Simulation summary

TaW3Mo2 (Cm), uniaxial [010] strain of -2% by LDA -> electronic DOS in a window of about ±0.2 eV centered on the Fermi energy 0.421 states/eV per atom, energy relative to the unstrained structure 7.098 meV atom⁻¹, applied uniaxial stress (σ > 0 for tension) -7.191 GPa
SnAl2SiO6 (P-6m2), P = 3 GPa by r2SCAN -> electronic DOS in a window of about ±0.2 eV centered on the Fermi energy 0.210 states/eV per atom
PtNiSi (F-43m), biaxially strained by +3% in the (110) plane, cell otherwise fixed by PBEsol -> electronic DOS in a window of about ±0.2 eV centered on the Fermi energy 0.537 states/eV per atom, average Fermi velocity 5.444 10⁵ m/s, average in-plane stress (tensile positive) 11.42 GPa
Fe2Co3Ni3 (P-4m2), -2.4% biaxial strain in the (001) plane, other dimensions held by PBE -> electronic DOS in a window of about ±0.2 eV centered on the Fermi energy 0.751 states/eV per atom, spin polarisation in the vicinity of the Fermi level -56.25 %, largest atomic spin magnetic moment 2.682 μB, energy relative to the unstrained structure 18.45 meV atom⁻¹, average in-plane stress (tensile positive) -11.75 GPa
Li5In4 (P-3m1) by r2SCAN -> electronic DOS in a window of about ±0.2 eV centered on the Fermi energy 0.156 states/eV per atom
CaMnPb2 (I-4m2) by PBE -> electronic DOS in a window of about ±0.2 eV centered on the Fermi energy 0.709 states/eV per atom, largest atomic spin magnetic moment 3.692 μB
B2 CuZn, biaxially strained by -3.6% in the (110) plane, cell otherwise fixed by r2SCAN -> electronic DOS in a window of about ±0.2 eV centered on the Fermi energy 0.224 states/eV per atom, average Fermi velocity 13.71 10⁵ m/s, energy relative to the unstrained structure 35.95 meV atom⁻¹, average in-plane stress (tensile positive) -14.43 GPa
Mn2Ni2N (Cmmm) by r2SCAN -> electronic DOS in a window of about ±0.2 eV centered on the Fermi energy 0.485 states/eV per atom, spin polarisation in the vicinity of the Fermi level 14.13 %, largest atomic spin magnetic moment 3.416 μB
Mg4VN4 (P-43m), under biaxial strain of +2.4% in the (001) plane by LDA -> electronic DOS in a window of about ±0.2 eV centered on the Fermi energy 0.361 states/eV per atom, spin polarisation in the vicinity of the Fermi level 95.40 %, largest atomic spin magnetic moment 0.866 μB
ZrTaVSi6 (P2), uniaxial [010] strain of +1.5% by SCAN -> electronic DOS in a window of about ±0.2 eV centered on the Fermi energy 0.269 states/eV per atom
Pd4GeSi3 (Pm), -1% uniaxial strain along [100] by PBE -> electronic DOS in a window of about ±0.2 eV centered on the Fermi energy 0.264 states/eV per atom, energy relative to the unstrained structure 0.484 meV atom⁻¹, applied uniaxial stress (σ > 0 for tension) -1.221 GPa
SnGePb6 (P-42m), biaxially strained by +1.5% in the (001) plane, cell otherwise fixed by r2SCAN -> electronic DOS in a window of about ±0.2 eV centered on the Fermi energy 0.236 states/eV per atom, energy relative to the unstrained structure 3.850 meV atom⁻¹, average in-plane stress (tensile positive) 1.008 GPa
Ti4CrFe2Cu (R3m) by r2SCAN -> electronic DOS in a window of about ±0.2 eV centered on the Fermi energy 0.777 states/eV per atom
In2B2P3As (Pmm2) by PBEsol -> electronic DOS in a window of about ±0.2 eV centered on the Fermi energy 0.082 states/eV per atom
B20 RhGe (P213) by PBEsol (remark: doubtful) -> electronic DOS in a window of about ±0.2 eV centered on the Fermi energy 0.213 states/eV per atom
Ga2ScAlO6 (P4/mmm) by PBE -> electronic DOS in a window of about ±0.2 eV centered on the Fermi energy 0.671 states/eV per atom
Zr2Cd (I4/mmm), fixed Zr2Ag cell by LDA -> electronic DOS in a window of about ±0.2 eV centered on the Fermi energy 1.161 states/eV per atom, average Fermi velocity 3.149 10⁵ m/s
RuAl4 (C2/m), at 10 GPa by LDA -> electronic DOS in a window of about ±0.2 eV centered on the Fermi energy 0.288 states/eV per atom
Mg3Bi (Pm-3m) by PBEsol -> electronic DOS in a window of about ±0.2 eV centered on the Fermi energy 0.376 states/eV per atom, average Fermi velocity 10.32 10⁵ m/s, Voigt–Reuss–Hill shear modulus 15.02 GPa, Hill-averaged Young's modulus 40.40 GPa, elastic modulus C11 55.99 GPa, elastic modulus C12 37.02 GPa
Ta2VN3 (P-6) by PBE (remark: doubtful) -> electronic DOS in a window of about ±0.2 eV centered on the Fermi energy 0.196 states/eV per atom
ScTe (P63/mmc), uniaxial [11-20] strain of -1.5% by PBEsol -> electronic DOS in a window of about ±0.2 eV centered on the Fermi energy 0.509 states/eV per atom, energy relative to the unstrained structure 0.986 meV atom⁻¹, applied uniaxial stress (σ > 0 for tension) -0.902 GPa
RbCuMnN2 (P-4m2), P = 4.5 GPa by LDA -> electronic DOS in a window of about ±0.2 eV centered on the Fermi energy 0.661 states/eV per atom, spin polarisation in the vicinity of the Fermi level 19.71 %, largest atomic spin magnetic moment 2.325 μB
In3GaP4 (Cmmm) by PBEsol -> electronic DOS in a window of about ±0.2 eV centered on the Fermi energy 0.535 states/eV per atom
AsGaAlSb3 (Imm2) by SCAN -> electronic DOS in a window of about ±0.2 eV centered on the Fermi energy 0.235 states/eV per atom